Simulation summary

At the r²SCAN+rVV10 level, orthorhombic LiRb₂Se₄V in Fddd shows a net magnetic moment of 0.0 μB per atom.

According to r2SCAN, monoclinic Au₂Fe₂Pd₅ in C2/m has a net magnetic moment of 0.9 μB per atom.

According to r²SCAN+U+rVV10, orthorhombic FFeNO₃ in Pna2₁ has a net magnetic moment of 0.0 μB per atom.

At the r²SCAN+rVV10 level, orthorhombic Ge₅Na₂Ni₃ in Ibam shows a net magnetic moment of 0.0 μB per atom.

According to r2SCAN, trigonal BSb₆Ti₁₀ in P3̄1m has a net magnetic moment of 0.0 μB per atom.

According to r2SCAN, CrSb2O6(SO4)2 in R-3 has a net magnetic moment of 0.0 μB per atom.

At the HSE06 level, orthorhombic CsNb₃O₈ in Cmcm shows a net magnetic moment of 0.0 μB per atom.

At the r²SCAN+U level, AuWSbO6 in C2 shows a net magnetic moment of 0.0 μB per atom.